Calculated properties

- CaSb$_2$ [No. 11]: r2SCAN+rVV10 atomic volume 29 A^3/atom
- K3Au3P2 [R-3m]: r²SCAN atomic volume 27 A^3/atom
- InMo$_2$S$_4$ [No. 166]: r²SCAN atomic volume 20 A^3/atom
- Fr$_3$BiBr$_6$ [No. 84]: r2SCAN+rVV10 atomic volume 40 A^3/atom